{"compound": "Rb2PdAuF6", "space_group": "Fm-3m", "method": "r2SCAN", "remark": "doubtful", "mean Au-site bond distance (CN = 6) [angstrom]": 2.290}
{"compound": "LaSc2NC2", "space_group": "P-3m1, #164", "method": "HSE06", "volume per atom [Å³/atom]": 14.5}
{"compound": "KLiMgO2", "space_group": "C2/m, #12", "method": "PBEsol", "remark": "without LO-TO splitting", "ω_max(Γ) [1/cm]": 602}
{"compound": "Na2HOBr", "space_group": "P21/m, #11", "method": "OFR2", "volume per atom [Å³/atom]": 16.0}